DFT results

## V3O in C2/m, no spin
r2SCAN results
cell volume per atom: 11.1 Å3/atom

## Ca5Si2O8(O2) in P21/c, (10-1) surface
r2SCAN results
surface energy per unit area: 1.04 J m⁻²